Simulation summary

Li$_{4}$MgPt$_{2}$In (P$\bar{4}$m2) by r²SCAN => density of states at the Fermi energy 0.31 per eV per atom
Y$_{3}$Cu$_{2}$Zn$_{4}$ (C2/m) by r²SCAN => density of states at the Fermi energy 0.78 per eV per atom
Hf$_{2}$Al (P6$_{3}$/mmc) by r²SCAN => density of states at the Fermi energy 0.77 per eV per atom
Mg$_{14}$ZrSn (P$\bar{6}$m2) by r²SCAN => density of states at the Fermi energy 0.42 per eV per atom
CaZn$_{2}$Si$_{2}$ (I4/mmm) by r²SCAN => density of states at the Fermi energy 0.15 per eV per atom
Pd$_{2}$OF$_{3}$ (Pm) by r²SCAN => density of states at the Fermi energy 0.10 per eV per atom
Sc$_{2}$Zr$_{4}$N$_{3}$S$_{3}$ (C2/c) by r²SCAN => density of states at the Fermi energy 0.37 per eV per atom
TaRhGa (P6$_{3}$/mmc) by r²SCAN => density of states at the Fermi energy 0.56 per eV per atom
Ta$_{2}$V$_{3}$Rh (P6$_{3}$/mmc) by r²SCAN => density of states at the Fermi energy 0.86 per eV per atom
AgPdTe$_{3}$ (P$\bar{1}$) by r²SCAN+rVV10 => density of states at the Fermi energy 0.37 per eV per atom
ScTiAl$_{6}$ (P4/mmm) by r²SCAN => density of states at the Fermi energy 0.35 per eV per atom
BaPd4As6 (C2/c) by r²SCAN => density of states at the Fermi energy 0.013 per eV per atom